Calculations on La₃Cr₂N₆ (No. 139) ((100)-layered antiferromagnetic order) with AM05 yield a net spin moment of 0.00 μB per atom.
Calculations on ordered In₀.₅Ga₀.₅S (No. 156) with rev-vdW-DF2 yield a lowest zone-center optical phonon frequency (negative if imaginary) of 22.39 cm^-1.
Calculations on Ti₂V₆C₄AsP₃ (No. 8) with HSE12s yield an electronic DOS in a window of about ±0.4 eV centered on the Fermi energy of 0.291 states/eV per atom.
Calculations on Fe4Pt5Ni (P4/mmm) (at 6 GPa) with PBEsol yield a net spin moment of 1.33 μB per atom.
Calculations on HfTi₂N₃ (No. 12) (biaxial ε_∥ = +0.5%, (010) plane) with LDA yield a mean atomic volume of 10.0 A^3/atom.
With optPBE-vdW, we obtain for WPS₅ (No. 15) an electronic DOS in a window of about ±0.4 eV centered on the Fermi energy of 0.358 states/eV per atom.
With PBEsol, we obtain for Fe₄Co₈Ga₃Si (No. 221) a net spin moment of 1.29 μB per atom.
Calculations on Zn4SSe2Te (Pmm2) (at 2 GPa) with WC yield a calculated E_g of 1.05 eV.
With LDA, we obtain for Cs₂Au₂HfSe₄ (No. 21) (in the Cs₂Ag₂HfSe₄ lattice) (remark: doubtful) a hole conductivity effective mass (directional harmonic mean) of 0.758 m_e.
Calculations on C₄H₁₂Br₆O₄Ta₂ (No. 2) (at 1 GPa) with LDA (remark: doubtful) yield a hole conductivity effective mass (directional harmonic mean) of 3.889 m_e.
With r2SCAN, we obtain for Hf₂ScN (No. 194) a ΔE_f of -0.95 eV atom⁻¹.
Calculations on Mg₂Mn₂S₃Se (No. 8) ([001] axis strained uniaxially by +1%) with PBEsol yield a net spin moment of 0.00 μB per atom.
Calculations on MgHg3S4 (R3m) with LDA yield a mean atomic volume of 24.1 A^3/atom.
Calculations on ordered AlTe₀.₅Se₀.₅ (No. 187) with HSE06+D3 yield a ρ of 3.805 g/cm³, an avg. NN distance r_NN of 2.541 Å, a lattice parameter a of 3.906 Å, a c of 17.21 Å and a mean bond length between the Al site and its 4 nearest neighbours of 2.559 Å.
With HSE06+D3(BJ), we obtain for Bi₂AsSe₂ (No. 12) (at 8 GPa) a calculated E_g of 0.00 eV.
Calculations on TiIrSi (P-62m) with PBEsol yield a mean atomic volume of 14.3 A^3/atom.
Calculations on Hf₃Ta₂RuN₆ (No. 156) with r2SCAN yield a ρ of 13.40 g/cm³, an avg. NN distance r_NN of 2.160 Å, a lattice parameter a of 3.071 Å, a c of 16.43 Å and a mean bond length between the Ru site and its 6 nearest neighbours of 2.308 Å.
Calculations on C₂H₃P (No. 36) (in the C₂H₃As lattice) with r²SCAN+rVV10 yield a hole conductivity effective mass (directional harmonic mean) of 2.296 m_e.
With LDA, we obtain for KAlHfTiO6 (F-43m) a mean atomic volume of 12.1 A^3/atom.
With HSE06, we obtain for BaSeP2O8 (C2/m) (-3% biaxial strain in the (001) plane) a longest P–neighbour distance in the first coordination sphere of 1.545 Å and a lattice strain perpendicular to the (001) planes of 2.004 %.
Calculations on Cs₂MoI₆ (No. 164) (in the Cs₂UI₆ lattice) with SOGGA11 yield a net spin moment of 0.22 μB per atom.
With HSE06+D3, we obtain for N (Immm) (at 3 GPa) a strong optical absorption onset E_onset at 10 μm⁻¹ of 9.584 eV, a R(589 nm) of 3.470 %, a n(589 nm) of 1.458, a k (589 nm) of 0.000, a n(193 nm) of 1.562 and a k (193 nm) of 0.000. In experiments on N2 (solid) at ambient pressure, the refractive index is 1.22 (at 488 nm, 60 K).
With EAM (force field), we obtain for Co2NiPt2 (R3m) (remark: without LO-TO splitting) a highest phonon wavenumber at q = 0 (without LO–TO splitting) of 271 cm^-1.
Calculations on VCu3 (Pm-3m) with PBEsol+DMFT yield a calculated E_g of 0.00 eV.